Simulation summary

ωB97X-D3(BJ) gives the gas-phase insertion AlF3 + SiHCl → Al(SiHClF)F2 a Hirshfeld charge on the Al in the product of 0.64 e and a Hirshfeld charge on the Si in the product of 0.31 e.